Simulation summary

clean Si(001)-2×1, reaction SiH4(g) → SiH3* + H* (dissociative adsorption; SiH3 goes to the Sn atom and H to the Si atom) at the two atoms of one dimer (bare Si and bare Sn), 2.36 nm² cell; r2SCAN+rVV10 (remark: not checked against measurements); adsorption energy before reaction (negative if bound) -0.47 eV; reaction energy (from the separated reactants to the product) -1.64 eV
unsupported 6-cation-layer HfO2 (100) slab cleaved from the antipolar Pbca phase, indexed on a 10.0 × 5.2 × 5.0 Å cell, with 1 × (O replaced by 2 F) on each face per 26 Å² cell; r2SCAN+rVV10 (remark: not checked against measurements); effective coordination number in cation layer 1 (counted from the surface, mean of both faces) 5.8; effective coordination number in cation layer 2 (counted from the surface, mean of both faces) 6.8; effective coordination number in cation layer 3 (counted from the surface, mean of both faces) 6.9
a-TiO2 with a surface OH coverage of 4.1 per nm², butanal adsorbed, 1.46 nm² cell; ωB97M-V//r2SCAN+rVV10 (remark: not checked against measurements; one patch of a glass that a learned potential made); molecular adsorption energy (negative if bound) -1.24 eV
hexagonal ReB2 (space group P6_3/mmc, #194), (10-10) top surface, current in that plane and perpendicular to [-12-10], single crystal with fully diffuse surfaces; r2SCAN + a Boltzmann size-effect model (remark: not checked against measurements; its bulk resistivity comes from a calculation that missed its lab check); square-wire resistivity at 295 K (5 nm wide) 7.30 μΩ cm; square-wire resistivity at 295 K (10 nm wide) 5.08 μΩ cm; square-wire resistivity at 295 K (20 nm wide) 3.94 μΩ cm